{"compound": "zircon-type HfSiO₄", "system": "Si_Hf defect, net spin 1 μB at charge -1 and 0 μB at charge -2", "method": "r2SCAN", "remark": "such barriers missed their lab check, and real ones can be far lower", "classical electron-capture energy barrier from the crossing of the configuration-coordinate curves, initial charge -1 [eV]": 0.00, "Eb (Marcus), electron capture, q = -1 [eV]": 0.01, "Marcus hole-capture barrier, q = -2 [eV]": 1.88}